According to DFT (r2SCAN), Zr4PdSi (111) (P4/mcc) has a surface energy of 2.0 J/m².
According to r²SCAN+rVV10, the (111) surface of In2SnTe (I-42d) has a surface energy of 0.6 J/m².